First-principles data

According to MS0, MgScZr2 (#99) has a calculated band gap of 0.0 eV. At the DFT-HSE06 level, LiPF6 (Fm-3m) shows a calculated band gap of 10.4 eV.